Within r2SCAN meta-GGA, an O atom (bonded to 2 In and 1 Ga; 3.06 Å from the defect) at an O vacancy (charge 0; the missing O was bonded to 1 In and 2 Ga; nearest metals In at 1.3 Å, Ga at 1.6 Å, In at 3.5 Å, Ga at 3.5 Å and Ga at 3.5 Å) in a-In-Ga-O (cation ratio In:Ga = 1:1) (remark: not checked against measurements; a learned potential made the glass; includes a lasting rearrangement of the glass; with the core hole its sign may differ) is found to have an initial-state O 1s core-level shift (CLS) from the mean O binding energy in the defect-free film of 0.22 eV and a defect-induced initial-state shift in the O 1s binding energy of the same atom of 0.35 eV.
A hydroxyl's O at interstitial H (charge -1; with two electrons trapped on metals) in amorphous multicomponent oxide with In, Ga and Zn cations in a mole ratio of 10:1:1 was studied in LAK ΔSCF on r2SCAN geometries (remark: a learned potential made the glass; without the cell's charged background, about 0.2 eV higher per unit of positive charge; most sites may ionize in a larger cell; some sites aren't minima in HSE06; most sites include a lasting rearrangement of the glass; most sites are probably less stable than at charge +1), where its O 1s core-level shift (CLS) averaged over the 10 sites with 3 In as bonded neighbours and referenced to the mean O binding energy in the defect-free film equals 1.53 eV.
Within DFT (PBEsol), magnesium as a solute on the (111) face of copper (Cu) (Fm3̄m) (substitutional Mg in the topmost Cu layer at the base of a close-packed step (type B, triangular microfacet), Mg–Mg spacing 7.6 Å along the step, unreconstructed vicinal (332) with 11.7 Å terraces) is found to have a height relative to the unrelaxed step edge of -1.91 Å, an in-plane offset Δx from the unrelaxed step edge in the step-down direction of 0.86 Å and a minimum Mg-Cu distance of 2.54 Å.
The band of the bend of OH bonded to Ga and In (the lower in wavenumber of 2 such; one mode per cell) at the reacting site after the step O-H* + SiH3(NiPr2) → O-SiH3* + HNiPr2 on amorphous InGaZnO₄ with a surface OH density of 6.9 nm⁻² (1.2 nm² supercell) was studied in DFT (PBEsol) (remark: not checked against measurements; one small patch, and a learned potential made the glass; the product may have lower forms; less sure, as it couples to atoms that were held), where its infrared intensity per cell for polarization perpendicular to the surface equals 11 km/mol.
A Ga atom (bonded to 4 O; to 5 O without the defect; 2.96 Å from the defect) at an O vacancy holding two H (charge +2; as one H on metal and a hydroxyl; the missing O was bonded to 2 Ga and 1 Zn; nearest metals Ga at 1.5 Å, Zn at 2.4 Å, Ga at 2.5 Å, Zn at 3.1 Å and Zn at 3.3 Å) in a-Ga-Zn-O (cation ratio Ga:Zn = 1:1) was studied in r2SCAN meta-GGA (remark: not checked against measurements; a learned potential made the glass; without the cell's charged background, about 0.2 eV higher per unit of positive charge; with the core hole its sign may differ), where its initial-state Ga 1s core-level shift (CLS) from the mean Ga binding energy in the defect-free film equals 0.16 eV and its defect-induced initial-state shift in the Ga 1s binding energy of the same atom equals 0.38 eV.
lanthanum- and fluorine-doped Hf₀.₅Zr₀.₅O₂ in the nonpolar Pbcn o-phase (3.12% of cation sites and 1.56% of anion sites, respectively) (0 GPa, Zr₁₆Hf₁₅LaO₆₃F quasirandom supercell, single configuration) was studied in r2SCAN+rVV10, where its effective coordination number (ECN) of La equals 6.2, its average first-shell bond length of La equals 2.366 Å, its effective coordination number (ECN) of Hf equals 5.8, its average first-shell bond length of Hf equals 2.082 Å, its effective coordination number (ECN) of Zr equals 5.7 and its average first-shell bond length of Zr equals 2.096 Å.
one additional B atom incorporated in an amorphous W₂N matrix (in one cell, at the highest saddle of the easiest endless path, with nearby atoms W 2.03, W 2.11, N 2.31, W 2.41, W 2.53 Å away) was studied in r2SCAN meta-GGA (remark: a learned potential made the glass), where its net Bader charge of the boron atom equals -0.73 e, its est. partial vol. of B equals 6.5 Å3 and its largest displacement magnitude among host atoms (on W) equals 0.49 Å.
Within PBEsol on rescaled r2SCAN geometries, the N_i–N_i defect pair in molybdenum (Mo) (Im3̄m) (supercell of 108 sites, pair distance 2.49 Å, 1 shared host neighbour, each N with 4 neighbouring Mo) (remark: not checked against measurements; the interaction reaches far, so further shells and periodic images may matter) is found to have a binding energy (positive for attraction) of -0.526 eV.
loss of the CF₃C(O)CC(CF₃)O ligand from Rh(CF₃C(O)CC(CF₃)O)* to the Rh(100) surface, leaving Rh* was studied in RPBE//rev-vdW-DF2 (remark: this method puts whole depositions too far uphill; a bond is so stretched that an adsorbate may be little more than its pieces; a ligand is bound by another atom than usual), where its reaction energy relative to isolated adsorbed species, without coadsorbate interactions equals -0.32 eV.
Within rev-vdW-DF2, the S penetration TS at PtSi(011) (Si-terminated) (cell axes b < a < c, 1.3 S per nm², between the most stable adsorption site and the most stable site within the top 2.37 Å) (remark: the saddle leads to a state with a displaced host atom) is found to have a frequency ν of the softer of the two S vibrations perpendicular to the diffusion path, host held fixed of 289 cm⁻¹ and a S local vibrational mode (LVM) frequency, higher of two normal to the migration path, host frozen of 325 cm⁻¹.
Within PBEsol ΔSCF on r2SCAN+rVV10 geometries, a surface As atom (bonded to 3 Ga, and to W of the adsorbate; 0.3 Å below the adsorbate-free surface's top heavy atom) beside the adsorbed product of the step WF6 → WF5* + F* on bare GaAs(110) (coverage 0.74 per nm²) (remark: its lab check passed, but had no case like this; its calibration, in a metal, may not carry over; the product may have lower forms; less sure, as electrons probably drifted into a level that the hole pulls down) is found to have an E_B(As 3d5/2) (adsorbate-free surface E_vac = 0, calibrated to one experimental line) of 46.00 eV.
Within r2SCAN meta-GGA, an additional nickel atom in the amorphous TiSi₂O₆ matrix (charge: +2, configurational average over supercells) (remark: a learned potential made the glass) is found to have a Bader charge on the nickel (Ni) atom at the migration transition state of 1.31 e, a saddle-point net spin moment for migration of 2 μ_B, a nearest-neighbor distance of Ni at the transition state of migration of 1.92 Å and a transition-state strain energy of the glass matrix for migration of 2.77 eV.
a shorted metal-ferroelectric-metal structure of Pca2_1 Hf₀.₅Zr₀.₅O₂(001) with Ti-terminated TiN(111) as top and bottom electrodes (8 cation planes thick, ordered alloy, rock-salt TiN strained to fit the film, abrupt single-domain model, polarization counted from cubic fluorite, with Pt in place of the metal of the electrode's first plane at its top interface, polarized toward the top interface, planes counted from the interface that the polarization points away from) was studied in r2SCAN+rVV10 (remark: not checked against measurements; an electrode reconstructed), where its PDOS of cation plane 7 at the Fermi level equals 0.00092 per eV per cation and its PDOS of cation plane 8 at the Fermi level equals 0.018 per eV per cation.
Gd substituting for Sn (GdSn) in ordered inverse spinel dizinc stannate (P4₁22) was studied in DD-RSH-CAM (remark: this method missed its lab check), where its lowest stable charge state equals -1 e.
Mn substituting for Al (MnAl) in zinc-blende aluminum monophosphide was studied in r2SCAN meta-GGA, where its net atomic charge of Mn from Bader analysis, defect charge state +1 equals 1.00 e, its net atomic charge of Mn from Bader analysis, defect charge state 0 equals 1.02 e and its net atomic charge of Mn from Bader analysis, defect charge state -1 equals 1.01 e.
a shorted capacitor of polar (Pca21) ZrO2 (001) between Mo(110) electrodes (8 cation planes thick, bcc Mo strained to fit the film, abrupt single-domain model, polarization counted from cubic fluorite, with 1 O removed for each outermost cation at its top interface, polarized toward the top interface, planes counted from the interface that the polarization points away from) was studied in r2SCAN+rVV10 (remark: not checked against measurements), where its PDOS of cation plane 7 at the Fermi level equals 0.049 per eV per cation and its PDOS of cation plane 8 at the Fermi level equals 0.31 per eV per cation.
the reaction TiCp2* → Ti(Cp)* + (Cp)* on N/Ti-terminated TiN(100) was studied in harmonic transition-state theory on RPBE//rev-vdW-DF2 (remark: the saddle has no imaginary mode on a rigid slab; DFT didn't follow the whole path), where its log10 of the forward rate coefficient in s⁻¹ at 200 °C equals 8.3, its log10 of the forward rate coefficient in s⁻¹ at 300 °C equals 9.3, its log10 of the forward rate coefficient in s⁻¹ at 400 °C equals 10.0 and its log10 of the reverse rate coefficient in s⁻¹ per surface site at 300 °C, for unit coverages of the reacting species equals 7.2.
Within DD-r2SCAN + one-dimensional multiphonon theory with HSE06 coupling, Cl substituting for P (ClP) in 3C-gallium monophosphide (total magnetization (μB): 1 for q = +1, 0 for q = 0) (remark: one charge is never the lowest (negative U); one vibration describes it poorly; from an extrapolated curve; such values missed their lab check badly, and real capture can be far faster) is found to have a direct multiphonon hole capture cross-section at 300 K, charge state 0 of 8.4e-15 cm².
gaseous AlF3(NHMe2) (name: (dimethylamine)trifluoroaluminium) was studied in binary-encounter-Bethe (BEB) theory on G0W0 levels//ωB97X-D3(BJ) (remark: not checked against measurements), where its energy of the electron-impact ionisation cross-section maximum equals 94 eV.
Within r2SCAN+rVV10, a Si atom (in a molecule with no bond to the surface; bonded to 2 N and 2 C) of intact adsorbed SiMe2(NMe2)2 on Ru(0001), with a full layer of H in fcc hollows (coverage 0.99 per nm²) (remark: at best metastable, as a reacted form is lower) is found to have a shortest Si-N bond distance of 1.75 Å, a longest Si–N bond of 1.76 Å, a shortest Si-C bond distance of 1.86 Å, a longest Si–C bond of 1.88 Å and a height relative to the topmost heavy atom of the surface before adsorption of 4.2 Å.
HfS2 (P-3m1) with Cl on 5.56% of the S sites (1.7×10²¹ cm⁻³) (bulk layered crystal, periodic array of neutral dopants, at the undoped r2SCAN+rVV10 lattice, no spin-orbit coupling) was studied in r2SCAN on r2SCAN+rVV10 geometries (remark: the same calculation in HSE06 missed its lab check), where its computed band-gap change ΔE_g for jellium electron doping of the pure host to the same carrier concentration equals 0.029 eV, its conductivity effective mass of the undoped host with an equal electron concentration in jellium equals 0.720 m0 and its unscreened plasma energy ħω_p of the undoped host at the same electron density in jellium equals 1.78 eV.
2H-MoS₂ (P63/mmc) substitutionally doped with fluorine to 7.7×10²⁰ cm⁻³ (2.08% of the sulfur sites) (bulk layered crystal, periodic neutral dopants, undoped r2SCAN+rVV10 lattice, site symmetry m, no SOC) was studied in TASK on r2SCAN+rVV10 geometries (remark: not checked against measurements; another form is close in energy, and other methods may prefer it), where its doping-induced conduction band edge shift ΔE_c for the lowest split level (majority spin) equals -0.151 eV, its spectral weight (lowest level of the split CB edge, majority spin) equals 8 %, its doping-induced shift of the second-lowest sublevel of the split conduction band edge (majority spin) equals -0.004 eV, its w_2 of the split conduction band minimum (majority spin) equals 73 %, its ΔE on doping of the third-lowest level into which the CB edge splits, majority spin equals 0.139 eV and its majority-spin spectral weight of the third-lowest level of the split bottom of the conduction band equals 9 %.
The adsorbed product of the step SiHMe3 → SiMe3* + H* on bare Pt(111) (coverage 0.94 per nm²) was studied in r2SCAN on r2SCAN+rVV10 geometries (remark: the program warned about the relaxation's electronic state; the product may have lower forms), where its work function of the adsorbate-covered surface equals 5.17 eV.
Within r2SCAN meta-GGA, B segregated to the coincidence interface between Ru(0001) and TiN(001) (optimal segregation site, A = 1.01 nm² per solute, coincidence lattice of 16:11 surface meshes, azimuthal rotation 4.3°, TiN strained by 3.1% and -0.2%) (remark: an idealized interface, with no sites tried inside the TiN) is found to have a distance between the boron solute and its closest nitrogen neighbor of 1.40 Å, a net Bader charge of the B solute of 0.67 e and a site volume of the B solute from Voronoi tessellation of 8.8 Å3.
Within HSE06 hybrid DFT, B substituting for S (BS) in 1T-hafnium(IV) sulfide (P3̄m1) (remark: not converged with the cell's size; an unsure finite-size correction) is found to have a transition level (+3/+5) above E_v of 0.89 eV and a transition level (+3/+5) below E_c of 0.97 eV.
The band of the antisymmetric N-H stretch of hydrogen-bonded NH2 bonded to Si (one mode per cell) at the reacting site after the step N-H* + HfCl4 → N-HfCl3* + HCl on amorphous Si₃N₄ with surface NH₂ (4.3 nm⁻²) and NH (4.3 nm⁻²) (1.2 nm² supercell) was studied in rev-vdW-DF2 (remark: such values missed their lab check in r2SCAN+rVV10; one small patch, and a learned potential made the glass; the product may have lower forms), where its harmonic wavenumber equals 3499 cm⁻¹.
Cd on Si's site in α-quartz SiO2 (P3221) (charge +2, spin 2, about C2 symmetry, nucleus: Si with 4 O at 1.60 to 1.63 Å, 3.44 Å from the atom with the most spin, mean of 2 alike) was studied in HSE06 hybrid DFT (remark: a lower, rearranged state exists; the ground state is unsure; the isotropic part lacks core polarization), where its ²⁹Si principal hyperfine coupling constant (smallest in magnitude) equals 0.65 MHz, its median-magnitude eigenvalue of A(²⁹Si) equals 1.05 MHz and its largest-magnitude principal component of A(²⁹Si) equals 1.14 MHz.
An ordered monolayer of the carboxylic acid C11H5F17O2 (R-COOH → RCOO* + H*, R = 1H,1H,2H,2H-perfluorodecyl, H* on a surface anion) on bare rutile TiO2(110) (2.09 molecules per nm², 2 per cell) was studied in BEEF-vdW on rev-vdW-DF2 geometries (remark: this kind of calculation missed its lab check; sensitive to the slab's thickness; such changes were mostly too negative), where its WF shift vs. uncoated substrate (flat-band vacuum-level step) equals -0.54 eV.
Within PBEsol on HSE06 geometries, the complex formed by C substituting for O and Si substituting for Al (CO–SiAl) in alpha-aluminium oxide (R3̄c) (charge 0, spin 1/2, about C1 symmetry, nucleus: Al with 5 O at 1.86 to 2.04 Å and 1 C at 2.00 Å, 2.0 Å from the atom with the most spin) is found to have a ²⁷Al quadrupolar coupling constant of -10.8 MHz and an integrated spin magnetization in the atom's Voronoi volume of 0.023 electrons.
the aqueous cleavage of the Si-O bond of SiF-O at a corner of the cube Si8O12, whose other corners bear H (a cluster model of SiO2) by acid hydrolysis with H3O⁺ (3 further explicit waters, etchant at 1 mol/L, associative path) was studied in B3LYP-D4/C-PCM (remark: this method missed its lab check; probably too high, as the hydronium must stay beside the bond), where its Gibbs free energy increase at 25 °C between the two points that define the ωB97M-V barrier equals 110.5 kJ mol⁻¹.
Within r2SCAN ΔSCF on r2SCAN+rVV10 geometries, an F atom (in F5W; bonded to W, and to Hf of the surface) of reacted WF6 (split into F5H2NW (with NH2 from the slab, on Hf and O) and F (on Hf)) on aminated m-HfO₂(001) surface with bridging NH₂ and bridging OH coverages of 3.8 and 3.8 nm⁻², respectively (coverage = 0.95/nm2) (remark: not checked against measurements; the surface is metastable, as it has a lower form; other products may be lower) is found to have an E_B(F 1s) − E_B(F 1s, F bonded to W in WF₆ gas) of -4.10 eV, an initial-state contribution to the fluorine 1s chemical shift from fluorine bonded to tungsten in WF₆ vapour of -2.73 eV and an electronic relaxation part of the fluorine 1s XPS shift, referenced to F attached to W in WF₆ vapour of -1.37 eV.
The recoil ejection of H from the surface of H-covered Si(110) (one H on each first-layer Si) after incorporating 4.8 HF units per nm² of surface (H knocked outward at 0° to the surface normal, starting 0.05 Å below the highest atom, 1 H-Si bond to the substrate, 1.25 nm² supercell at 0 K) was studied in HSE06 on r2SCAN geometries (remark: the same calculation in r2SCAN missed its lab check on differences between elements' cohesive energies), where its neutral H removal energy at frozen geometry equals 3.81 eV.